Computed values

PBEsol predicts that sodium strontium orthoborate (NaSrBO3) in C2/m has a CBM effective mass of 0.50 mₑ.
r2SCAN+D4 gives the (100) surface of Au5Ag4 in I4/mmm (13.0 Å film) a work function of 4.65 eV.
r2SCAN+rVV10 predicts that a Fe2Ti4As3(010) slab in Amm2 (11.1 Å thick) (remark: doubtful) has a density of states within about 0.2 eV of the Fermi energy of 0.511 states/eV per atom, a spin polarization P close to the Fermi level of -28.10 % and a maximum local spin moment of 3.029 Bohr magnetons.
MACE-MPA-0 (machine-learned potential) predicts that Fe3ZrB2 in P6/mmm has a B_0 of 236 GPa.
r2SCAN predicts that beryllium replacing copper in distrontium cuprate (Sr2CuO3) in Immm (on 1 of 5 sublattice sites) (remark: doubtful: the average over energy may be far from the value at the Fermi level itself, and can even change the other way) has a density of states within about 0.4 eV of the Fermi energy of 0.127 states/eV per atom.
PBEsol+DMFT gives Se substituting for P in BaMnP in P4/nmm (1 in 8) a maximum long-time d-shell magnetic moment in the paramagnetic phase of 1.888 Bohr magnetons and an instantaneous d-shell moment (maximum over sites) of 2.577 Bohr magnetons.
optB88-vdW gives a Rh3Y2Si(10-10) slab in P6_3/mmc (9.5 Å thick) a density of states within about 0.2 eV of the Fermi energy of 0.715 states/eV per atom.
PBEsol predicts that calcium replacing tantalum (7-fold site) in Ta3B4 in Immm (on 1 of 15 sublattice sites) has a density of states within about 0.4 eV of the Fermi energy of 0.226 states/eV per atom.